{"formula": "Ca3ZnAl3Ge2", "sg": "P31m", "case": "As substituting for Ge, 1 in 6", "xc": "HSE06", "average DOS within approximately ±0.4 eV of the Fermi level [states/eV per atom]": 0.274}
{"formula": "CaCo3Ga2", "sg": "P6/mmm", "xc": "SOGGA", "average DOS within approximately ±0.4 eV of the Fermi level [states/eV per atom]": 1.101, "spin polarisation near the Fermi level [%]": -55.07, "highest spin magnetic moment among all atomic sites [Bohr magnetons]": 0.841}
{"formula": "Sc4GeAsTe2", "sg": "P2/m", "case": "Sn(As) defect, substitution level 1/4", "xc": "HSE06", "average DOS within approximately ±0.4 eV of the Fermi level [states/eV per atom]": 0.242}
{"formula": "YCo2P2", "sg": "P-3m1", "case": "V(P)[0] defect, 30 atoms per supercell", "xc": "r²SCAN", "average DOS within approximately ±0.4 eV of the Fermi level [states/eV per atom]": 0.688}
{"formula": "Ir2CuAl4", "sg": "R-3m", "case": "V(Al)[0] defect (10-fold site), 49 atoms per supercell", "xc": "r²SCAN", "average DOS within approximately ±0.4 eV of the Fermi level [states/eV per atom]": 0.230}
{"formula": "Mg2Pt9Sn", "sg": "P4/mmm", "case": "neutral Pt vacancy (site 1 of 4), 24-atom cell", "xc": "r²SCAN", "average DOS within approximately ±0.4 eV of the Fermi level [states/eV per atom]": 0.670}
{"formula": "V3GaC2", "sg": "P63/mmc", "case": "Ge(Ga) defect, substitution level 1/8", "xc": "LDA", "average DOS within approximately ±0.4 eV of the Fermi level [states/eV per atom]": 0.579}
{"formula": "Ti2Ni3Cu3", "sg": "R32", "case": "Ni(Cu)[0] defect, 32 atoms per supercell", "xc": "GGA-PBEsol", "average DOS within approximately ±0.4 eV of the Fermi level [states/eV per atom]": 0.508}
{"formula": "WC-type ZrSe", "sg": "P-6m2", "case": "neutral O interstitial, 54-atom cell", "xc": "HSE12s", "average DOS within approximately ±0.4 eV of the Fermi level [states/eV per atom]": 0.112}
{"formula": "Mg4Au2Sn", "sg": "R-3m", "case": "neutral Mg vacancy (11-fold site), 28-atom cell", "xc": "GGA-PBEsol", "average DOS within approximately ±0.4 eV of the Fermi level [states/eV per atom]": 0.362}
{"formula": "CrPd14Ga", "sg": "P4/mmm", "case": "neutral B interstitial, 32-atom cell", "xc": "r²SCAN", "average DOS within approximately ±0.4 eV of the Fermi level [states/eV per atom]": 1.035, "spin polarisation near the Fermi level [%]": 19.10, "highest spin magnetic moment among all atomic sites [Bohr magnetons]": 3.374}
{"formula": "SnGeSi4", "sg": "P-3m1", "xc": "HSE06", "average DOS within approximately ±0.4 eV of the Fermi level [states/eV per atom]": 0.045}
{"formula": "Zr5TiN6", "sg": "C2/m", "xc": "r2SCAN+SOC", "average DOS within approximately ±0.4 eV of the Fermi level [states/eV per atom]": 0.376}
{"formula": "Zr6RhSb2", "sg": "P31m", "case": "In substituting for Sb, 1 in 6", "xc": "LDA", "average DOS within approximately ±0.4 eV of the Fermi level [states/eV per atom]": 0.934}
{"formula": "Ta2Nb3CN4", "sg": "P-6m2", "xc": "HSE06", "average DOS within approximately ±0.4 eV of the Fermi level [states/eV per atom]": 0.239}
{"formula": "Au5In", "sg": "R32", "case": "Sn(In) defect, substitution level 1/4", "xc": "GGA-PBEsol", "remark": "doubtful", "average DOS within approximately ±0.4 eV of the Fermi level [states/eV per atom]": 0.344}
{"formula": "Ti8GaC4", "sg": "I4/m", "case": "Zr substituting for Ti (site 2 of 2), 4.17% Zr", "xc": "r²SCAN", "average DOS within approximately ±0.4 eV of the Fermi level [states/eV per atom]": 0.557}
{"formula": "YSi3", "sg": "I4/mmm", "case": "vanadium-for-yttrium substitution (site 2 of 2), substitution level 1/8", "xc": "r²SCAN", "remark": "doubtful", "average DOS within approximately ±0.4 eV of the Fermi level [states/eV per atom]": 0.365, "net spin magnetization integrated over the cell [Bohr magnetons]": 2.452, "highest spin magnetic moment among all atomic sites [Bohr magnetons]": 2.414}
{"formula": "Zr4ZnO2", "sg": "P21/m", "xc": "LDA", "average DOS within approximately ±0.4 eV of the Fermi level [states/eV per atom]": 0.485}
{"formula": "LaCoNi", "sg": "P-6m2", "case": "neutral Co-on-Ni antisite, 24-atom cell", "xc": "vdW-DF2", "average DOS within approximately ±0.4 eV of the Fermi level [states/eV per atom]": 1.004, "spin polarisation near the Fermi level [%]": -11.73, "net spin magnetization integrated over the cell [Bohr magnetons]": 1.711, "highest spin magnetic moment among all atomic sites [Bohr magnetons]": 0.839}
{"formula": "Pt3GaO8", "sg": "R-3m", "xc": "optB88-vdW", "average DOS within approximately ±0.4 eV of the Fermi level [states/eV per atom]": 0.596}
{"formula": "Hf4Ni3P8", "sg": "P-4m2", "xc": "r2SCAN-L", "average DOS within approximately ±0.4 eV of the Fermi level [states/eV per atom]": 0.420}
{"formula": "Y2Pd6P3", "sg": "P31m", "xc": "HSE06", "average DOS within approximately ±0.4 eV of the Fermi level [states/eV per atom]": 0.359}
{"formula": "Ge10Si5C", "sg": "P1", "case": "V(Si)[0] defect (site 1 of 5), 32 atoms per supercell", "xc": "r²SCAN", "average DOS within approximately ±0.4 eV of the Fermi level [states/eV per atom]": 0.099}